Compound; Space group; System; Method; Result
Hf3ZrIr4Sn4; Pm; -; LDA; density of states N(E) averaged over approximately EF ± 0.4 eV 0.485 states/eV per atom
IrCo; I41/amd; (001) surface, 9.3 Å film; HSE06; total magnetic moment per atom 1.16 Bohr magnetons per atom